DFT results

[r²SCAN] ordered Hf0.75Ti0.25Fe (space group No. 123): density of states at the Fermi level = 0.23 per eV per atom
[r²SCAN] SrInGe (space group Pnma): density of states at the Fermi level = 0.27 per eV per atom
[r²SCAN] MgPtAuIn (space group No. 99): density of states at the Fermi level = 0.28 per eV per atom
[r²SCAN] Ca4In3Al (space group P4/mmm): density of states at the Fermi level = 0.41 per eV per atom
[r²SCAN] Y2AuSn2 (space group C2/m): density of states at the Fermi level = 0.63 per eV per atom
[r²SCAN] HfTiCu2Si4 (space group P4mm): density of states at the Fermi level = 0.41 per eV per atom
[r²SCAN] Pt9Cu2In (space group P4/mmm): density of states at the Fermi level = 0.82 per eV per atom
[r²SCAN] Ba2Sn3Ge (space group Pmm2): density of states at the Fermi level = 0.44 per eV per atom
[r²SCAN] Ce6PuMg2 (space group No. 12): density of states at the Fermi level = 1.29 per eV per atom
[r2SCAN+rVV10] Tl3RhPa2Se6 (space group No. 12): density of states at the Fermi level = 0.38 per eV per atom
[r²SCAN] Mg4ZnGa2 (space group No. 166): density of states at the Fermi level = 0.36 per eV per atom
[r²SCAN] Ag3PdF8 (space group No. 166): density of states at the Fermi level = 0.37 per eV per atom